{"compound": "orthorhombic AgCu2F8 (silver copper fluoride)", "space_group": "I222, orthorhombic", "method": "DFT (r2SCAN)", "dNN(Cu–F) [angstrom]": 1.76, "dNN(Ag–F) [angstrom]": 2.17}
{"compound": "V2WCo9", "space_group": "R3m", "method": "DFT (r2SCAN)", "shortest Co–Co distance [angstrom]": 2.44, "dNN(V–Co) [angstrom]": 2.45, "dNN(W–Co) [angstrom]": 2.48}
{"compound": "Sc4Ru3Cu", "space_group": "P4/mmm", "method": "DFT (r2SCAN)", "dNN(Sc–Ru) [angstrom]": 2.75, "dNN(Sc–Cu) [angstrom]": 2.79}
{"compound": "tetragonal intermetallic BaLaMg2Ni", "space_group": "P4/mmm, tetragonal", "method": "DFT (r2SCAN)", "dNN(La–Ni) [angstrom]": 2.56, "dNN(Mg–Ni) [angstrom]": 2.67, "dNN(Ba–Mg) [angstrom]": 3.70}
{"compound": "rhombohedral intermetallic Pr2Co14Al3", "space_group": "R-3m, rhombohedral", "method": "DFT (r2SCAN)", "shortest Co–Co distance [angstrom]": 2.23, "dNN(Co–Al) [angstrom]": 2.43, "dNN(Pr–Co) [angstrom]": 3.03}
{"compound": "cubic intermetallic MgTaRh2", "space_group": "Fm-3m, cubic", "method": "DFT (r2SCAN)", "dNN(Mg–Rh) [angstrom]": 2.70, "dNN(Ta–Rh) [angstrom]": 2.70}
{"compound": "rhombohedral intermetallic Nb6W", "space_group": "R-3, rhombohedral", "method": "DFT (r2SCAN)", "dNN(Nb–W) [angstrom]": 2.81}
{"compound": "tetragonal SrCoNiSi2 (strontium cobalt nickel silicide)", "space_group": "I-4m2, tetragonal", "method": "DFT (r2SCAN)", "dNN(Co–Si) [angstrom]": 2.28, "dNN(Ni–Si) [angstrom]": 2.28, "dNN(Sr–Si) [angstrom]": 3.22}